According to hybrid DFT (HSE06), the As_Al defect in wurtzite AlN (P6_3mc, No. 186) (net spin 1 μB at charge -3 and 0 μB at charge -4) (remark: one charge is never the lowest (negative U); an unsure charge correction; such energies were too low in their lab check) has an optical ionization energy (vertical) for electron detrapping from charge -4 of 0.93 eV and an E_em^vert (h⁺ capture, initial q = -4) of 4.66 eV. According to hybrid DFT (HSE06), Sb on Zn's site in wurtzite ZnO (P63mc) (net spin 0 μB at charge +3 and 1 μB at charge +2, in a metastable form at charge +2) (remark: one charge is never the lowest (negative U); such energies were too low in their lab check) has an optical ionization energy (vertical) for electron detrapping from charge +2 of 1.74 eV and an E_em^vert (h⁺ capture, initial q = +2) of 0.81 eV. At the hybrid DFT (HSE06) level, N on O's site next to Ta on Hf's site in monoclinic HfO2 (P21/c) (on the O site with 3 Hf neighbours at a mean 2.08 Å, net spin 1 μB at charge +3 and 0 μB at charge +2, in a metastable form at charge +3) (remark: one charge is never the lowest (negative U); the pair isn't bound at some charges; the host also self-traps holes; such energies were too low in their lab check) shows a vertical photoionisation energy for hole release from charge state +3 of 2.64 eV. At the DD-r2SCAN level, the B_Si–Cu_i pair in low quartz (SiO2) (net spin 0 μB at charge 0 and 1 μB at charge -1) (remark: one charge is never the lowest (negative U); such values missed their lab check) shows an optical ionization energy (vertical) for electron detrapping from charge -1 of 4.73 eV and an E_em^vert (h⁺ capture, initial q = -1) of 5.85 eV. At the hybrid DFT (HSE06) level, the As_Si–Sb_Si pair in diamond cubic Si (net spin 1 μB at charge +1 and 0 μB at charge 0) (remark: it has rearranged away from the named sites; the pair isn't bound at some charges; such energies were too low in their lab check) shows an optical ionization energy (vertical) for electron detrapping from charge 0 of 1.01 eV and an E_em^vert (h⁺ capture, initial q = 0) of 0.13 eV. According to hybrid DFT (HSE06), Si on Al's site in α-Al2O3 (R-3c) (net spin 1 μB at charge -2 and 0 μB at charge -3) (remark: such energies were too low in their lab check) has an optical ionization energy (vertical) for electron detrapping from charge -3 of 2.86 eV and an E_em^vert (h⁺ capture, initial q = -3) of 5.25 eV. According to HISS, the N_O defect in monoclinic ZrO2 (on the O site with 3 Zr neighbours at a mean 2.09 Å, net spin 0 μB at charge +3 and 1 μB at charge +2, in a metastable form at charge +3) (remark: one charge is never the lowest (negative U); a lower electronic state was found; the host also self-traps holes; such values missed their lab check) has a vertical photoionisation energy for hole release from charge state +3 of 2.59 eV.